[hybrid DFT (HSE06)] Cu replacing Ga near the interface of an amorphous Al2O3 layer on amorphous InGa3Zn2O8, a-InGa3Zn2O8 side, 0.4 Å from interface 1, site with 4 O nearest neighbors (remark: one site in one model; this method missed its lab check): isotropic 63Cu hyperfine splitting constant of the atom bearing the most spin density, in the -1 charge state = -256.3 MHz